Simulation summary

- In2Ga3P3Te2Se (space group Pmm2): HSE06 hybrid DFT (remark: doubtful: it includes the strain energy of another functional's geometry) enthalpy of mixing ΔH_mix from the Pmm2 end members In2Ga3P3Se3 and In2Ga3P3Te3 8.261 meV atom⁻¹